Computed values

ωB97M-V/SMD//B3LYP-D4 run on Sc–O bond cleavage in Sc(OH)F(H2O)-OSc(OH)2(H2O) (a cluster model of Sc2O3) by HCl in aqueous solution, reactants plus 3 explicit H2O, preformed etchant complex conc. 1 M, incoming group attaches to the metal first (remark: this method missed its lab check; the vibrations don't confirm a saddle; includes the metal's uptake of water; the metal may hold too few waters; forms with a further bridge, which can be much lower, were left out) finished: electronic energy of the first transition state (Sc-Cl bond formation) relative to the separated reactants = -160.7 kJ mol⁻¹
ωB97M-V/SMD//B3LYP-D4 run on In–N bond cleavage in In(OH)2(H2O)-NHIn(OH)2(H2O) (a cluster model of InN) by HCl in aqueous solution, reactants plus 3 explicit H2O, preformed etchant complex conc. 1 M, incoming group attaches to the metal first (remark: this method missed its lab check; no saddle was found, so a constrained structure stands in for it; includes the metal's uptake of water; the metal may hold too few waters; forms with a further bridge, which can be much lower, were left out) finished: electronic energy of the first transition state (In-Cl bond formation) relative to the separated reactants = -131.0 kJ mol⁻¹